* C14H4Te12 (P-1): r2SCAN+D3(BJ) V/N 20.9 Å^3/atom
* BaPdO3 (P63mc), on the lattice of CaPdO3: TASK conduction-band effective mass 1.40 m_e